First-principles data

Within DFT-r2SCAN, LiCu2O3 (space group Pmmn) is found to have an atomic volume of 9.6 Å³ per atom.
Within phonons alone in PBEsol, at 300 K, with spin-orbit coupling, LuCo$_{2}$Si$_{2}$ (space group I4/mmm) is found to have a phonon-limited electrical resistivity at 300 K including spin-orbit coupling of 13.79 uOhm cm and a conduction-electron mean free path at 300 K with spin-orbit effects included of 10.8 nm.
bismuth iodate sulfate (space group P2$_{1}$/c) was studied in DFT-r2SCAN, where its density ρ equals 6.01 g/cm³, its E$_{hull}$ (compound itself excluded from the hull) equals -8 meV per atom and its cohesive energy of the solid equals 3.70 eV per atom.
CsTlNi2Mo3O12 (space group P213) was studied in r²SCAN+U (remark: the magnetic order is undecided), where its total magnetic moment per atom equals 0.00 μB per atom.
NaBe$_{6}$Al$_{4}$SbO$_{15}$ (space group R3m) was studied in DFT-r2SCAN, where its density ρ equals 3.87 g/cm³, its E$_{hull}$ (compound itself excluded from the hull) equals 78 meV per atom and its cohesive energy of the solid equals 5.91 eV per atom.
lanthanum tantalate (space group C2/c) was studied in HSEsol, of the electrons alone, at long wavelengths, where its n equals 2.037 and its optical anisotropy Δn equals 0.105.
Zn$_{3}$W$_{3}$O$_{8}$ (space group Cm) was studied in r²SCAN+U, where its atomic volume equals 11.2 Å³ per atom.
K2Na6PdGa (space group P4/nmm) was studied in DFT-r2SCAN, where its ΔH$_{f}$ equals -0.12 eV per atom.
α-sodium metaaluminate (space group R$\bar{3}$m) was studied in DFT-r2SCAN, where its G equals 107 GPa and its elastic modulus (E) equals 260 GPa.
Within HSEsol, WAlAs (space group Fdd2) is found to have a ΔH$_{f}$ of -0.07 eV per atom.
Within DFT-r2SCAN, PbMo$_{6}$O$_{12}$ (space group R$\bar{3}$) is found to have a bulk modulus of 95 GPa.
The (0001) facet of CsTiWO$_{4}$(AsO$_{4}$) (space group P3) was studied in DFT-r2SCAN, where its γ$_{surf}$ equals 0.27 J/m2.
YCrO4 (space group I41/a) was studied in LAK, where its density ρ equals 4.71 g/cm³.
The (110) surface of Zr6PbTe (space group Pm-3) was studied in r²SCAN+rVV10, where its γ$_{surf}$ equals 1.53 J/m2.
Within DFT-PBEsol, beta-brass (CuZn) is found to have a smallest principal value of the phonon-limited resistivity tensor at 300 K of 4.30 uOhm cm, a ρ$_{max}$/ρ$_{min}$ over crystal directions of 1.00, an electron-phonon resistivity at 77 K in the Ziman approximation of 0.83 uOhm cm, a temperature coefficient of the phonon-limited resistivity at 300 K of 0.350 % per K, a Drude scattering time τ at 300 K of 12.0 fs and an unscreened plasma energy ħω_p calculated with the PBEsol functional of 9.73 eV.
Within DFT-r2SCAN, Ag$_{9}$Zn$_{2}$Si$_{2}$ (space group I$\bar{4}$3m) is found to have an atomic volume of 16.4 Å³ per atom.
Within DFT-r2SCAN, Na$_{2}$Mg$_{2}$N (space group R$\bar{3}$m) is found to have an ω$_{log}$ (r2SCAN) of 18.8 meV and an electron–phonon coupling constant times mean square phonon energy in r2SCAN of 186 meV².
MgNiO$_{3}$ (space group R$\bar{3}$) (temperature: 300) was studied in r²SCAN+U, where its maximum directional κ$_{L}$ at 300 K from the r2SCAN+U phonon Boltzmann transport equation equals 27.34 W m-1 K-1, its average κ$_{L}$ at 300 K without isotope scattering (r2SCAN+U, phonon BTE) equals 25.17 W m-1 K-1, its four-phonon contribution to the total scattering rate of heat-carrying phonons at 300 K (BTE, r2SCAN+U) equals 3.4 %, its mean free path at which the normalized cumulative κ$_{ph}$ reaches 0.5 at 300 K in r²SCAN+U BTE calculations equals 60.3 nm, its κ$_{L}$ along a at 300 K (BTE, r2SCAN+U) equals 27.34 W m-1 K-1 and its lattice thermal conductivity along the b axis at 300 K (BTE, r2SCAN+U) equals 27.34 W m-1 K-1.
FeAsP (space group Pmn2$_{1}$) (temperature: 900, bands: hse06, carriers: holes, doping: 19) was studied in AMSET without the carriers' screening of phonons (r²SCAN's bands fitted to HSE06's, with spin-orbit coupling), where its Seebeck coefficient calculated with AMSET at 900 K and a hole concentration of 10¹⁹ cm⁻³ equals 518 μV/K, its maximum p-type power factor at 900 K from AMSET equals 64.6 μW/(cm K²), its AMSET best-axis power factor S²σ at optimal hole doping at 900 K equals 112.3 μW/(cm K²), its thermoelectric power factor (PF) anisotropy ratio, best/worst axis, with hole doping optimized for the best axis (AMSET, T = 900 K) equals 3.6 and its ZT_max (p-type, T = 900 K, κ$_{ph}$ assumed) equals 2.14.
Within r²SCAN+rVV10, V$_{2}$WO$_{8}$ (space group Cm) is found to have a total magnetic moment per atom of 0.00 μB per atom.
Within DFT-r2SCAN, the (121) surface of TaMo8Fe (space group P4/m) is found to have a work function of 4.62 eV.
Within DFT-r2SCAN, the (01$\bar{1}$3) facet of AgScSe$_{2}$ (space group P3m1) (remark: perhaps lowered by a distortion) is found to have a γ$_{surf}$ of 0.44 J/m2.
The (010) facet of mercurous tungstate (space group C2/c) was studied in DFT-r2SCAN, where its ionization potential equals 7.02 eV.
The (001) surface of TcAlGe (space group P4/nmm) was studied in DFT-r2SCAN, where its work function equals 4.71 eV.